Computed values

compound & symmetry & system & functional & remark & result \\
\hline
w-Al0.67Sc0.33N:La with La at 8.33% of cation sites & - & (0001) film, +3% biaxial strain, one Al28Sc16La4N48 SQS & DFT-LDA & not checked against measurements & longitudinal acoustic velocity along c (open circuit) 7.67 km s⁻¹ \\
gas-phase reaction BH2F → BHF + H & - & - & rev-vdW-DF2//PBE0-D3(BJ) & not checked against measurements & ΔH_298K of reaction 428.5 kJ/mol \\
homogeneous gas-phase protolytic reaction between SiH3N(CH3)2 and HI producing SiH3I and HN(CH3)2 & - & - & PW6B95-D3(BJ)//ωB97X-D3(BJ) & - & 298 K reaction enthalpy -30.9 kJ/mol \\
zb-AlN:Si with Si on 18.8% of cation sites and compensating cation vacancies on 6.25% & - & unstressed, disorder represented by a single Al36Si9N48 quasirandom cell & r2SCAN+rVV10 & - & volume per cation 20.28 Å3 \\
a-Ta2O5 with an OH site density of 4.7 sites/nm² & - & reaction [C4H9S]* + MoO2Cl2 → Cl* + [C4H9S]MoO2Cl at a full inhibitor layer of butanethiol (bound by BuSH + OH* → C4H9S* + H2O; 3.1 per nm²), less one molecule per cell,, 1.27 nm² periodic slab model & r2SCAN+rVV10 & one patch of a glass that a learned potential made; the slab has a lower form & reacting Mo-S distance at the transition state 2.62 Å; reacting Cl-Ta distance at the transition state 3.71 Å; reacting Mo-Cl distance at the transition state 2.36 Å; reacting S-Ta distance at the transition state 2.48 Å \\
a Si vacancy near the interface of Si4O5N2 on Si(001) & - & 5.0 Å into the Si from interface 2, at a site bonded to 4 Si & r2SCAN meta-GGA & one site in one model; the defect moves or rebonds away from this site; a nearby site is lower; a lower state of another sort isn't counted; the same calculation in HSE06 missed its lab check & effective U for charge state 0 0.58 eV \\
the reaction Hf(NH)I2* → Hf(HI)NI* on Hf/N-terminated HfN(100) & - & - & optB88-vdW//rev-vdW-DF2 & this method puts whole depositions too far uphill; the program warned about an electronic state & ΔE of reaction with adsorbates at infinite separation 2.63 eV \\
amorphous indium gallium zinc oxide with an atomic ratio of In:Ga:Zn = 1:3:2 & - & In atom (bonded to 6 O; 3.86 Å from the defect) at interstitial H (charge -1; as H on metal; nearest metals In at 1.8 Å, Zn at 2.2 Å, Zn at 2.9 Å, Zn at 2.9 Å and Ga at 3.1 Å) & r2SCAN meta-GGA & not checked against measurements; a learned potential made the glass; usually not the lowest form at this charge; includes a lasting rearrangement of the glass; without the cell's charged background, about 0.2 eV higher per unit of positive charge; with the core hole its sign may differ & initial-state ΔBE(In 1s) vs. the In mean in the defect-free film 0.20 eV; In 1s binding energy shift in the initial-state approximation, relative to the same atom without the defect -0.09 eV \\
RuI2(CO)4⁺(g) dissociating from its rearranged geometry to RuI(CO)4⁺(g) and I(g) & - & - & ωB97M-V//ωB97X-D3(BJ) & not checked against measurements; includes a large, rough spin-orbit shift & dissociation energy D_0 1.59 eV \\
alpha-quartz silica & - & pair made of Si-site B and Si-site P (B_Si–P_Si), charge 0, atom: O with 1 P at 1.46 Å, 1.5 Å from the defect & r2SCAN ΔSCF & such values missed their lab check & ΔEB(O 1s) relative to the perfect crystal -1.34 eV; O 1s BE shift due to initial-state effects, relative to the perfect lattice -1.10 eV; final-state term of the O 1s CLS (referenced to the defect-free bulk) -0.24 eV \\
hexagonal CaZn5 & #191 & - & PBEsol + Boltzmann transport & the same calculation in r2SCAN missed its lab check & phonon-limited electrical resistivity along a at 295 K 13.8 μΩ·cm; electron-phonon resistivity at 295 K along [001] 9.28 μΩ·cm; ρph,avg at 295 K (average over directions) 11.9 μΩ·cm \\
InGaZnO4 in a low-density amorphous state at 5.24 g/cm³ & - & Ga atom (with a share of the trapped electrons; neighbours O at 1.89, 1.97 and 2.03 Å; nearest metal Zn at 2.46 Å; 2.71 Å from the defect) at interstitial H (charge -1; as a hydroxyl; nearest metals In at 2.6 Å, In at 2.6 Å, Ga at 2.7 Å, Ga at 2.8 Å and In at 2.8 Å) & r2SCAN meta-GGA & not checked against measurements; a learned potential made the glass; metals trap two of the electrons, and in HSE06 such forms are almost never as stable as charge +1; without the cell's charged background, about 0.2 eV higher per unit of positive charge; with the core hole its sign may differ & initial-state ΔBE(Ga 1s) vs. the Ga mean in the defect-free film 0.10 eV; Ga 1s binding energy shift in the initial-state approximation, relative to the same atom without the defect -0.44 eV \\
3C-silicon carbide & - & interstitial Mg (Mg_i), q = +2, no scattering by free electrons or holes & PBEsol (partly with r2SCAN force constants) + T-matrix and Boltzmann transport & the same calculation in r2SCAN missed its lab check on dopants that give free carriers; the defect's scattering is probably a little low; may not be converged in the phonon mesh & κph (T = 300 K, n_def = 1 × 10¹⁷ cm⁻³) 482 W/m·K; phononic thermal conductivity at 300 K with 1 × 10¹⁸ defects per cubic centimeter 474 W/m·K; lattice thermal conductivity at 300 K for a defect concentration of 1 × 10¹⁹ cm⁻³ 417 W/m·K; κL at 300 K with 1 × 10²⁰ defects/cm³ 257 W/m·K; 300 K lattice thermal conductivity at a defect density of 1E21 cm-3 119 W/m·K \\
gas-phase dissociation NMe2Pr → (CH3)2NCHCH2CH3 + H & - & parent molecule: N,N-dimethylpropylamine & r2SCAN-D4//ωB97X-D3(BJ) & not checked against measurements & 0 K bond dissociation energy 3.66 eV \\
amorphous indium gallium zinc oxide with an atomic ratio of In:Ga:Zn = 4:2:3 & - & O atom (bonded to 2 In, 1 Ga and 1 Zn at 1.84 to 2.61 Å), quenched sample no. 2, free of defects & LAK on r2SCAN geometries & such values missed their lab check; a learned potential made the glass & ¹⁷O quadrupole coupling C_Q (eQV_zz/h) 3.50 MHz \\
hexagonal YNiP & #194 & structure optimized with r2SCAN & LAK & - & a-axis ρ₀λ figure of merit in the constant-mean-free-path approximation 14.8 ×10⁻¹⁶ Ω m²; ρλ along the c axis at constant λ 19.0 ×10⁻¹⁶ Ω m²; constant-mean-free-path ρλ (harmonic mean over the three principal axes) 16.0 ×10⁻¹⁶ Ω m² \\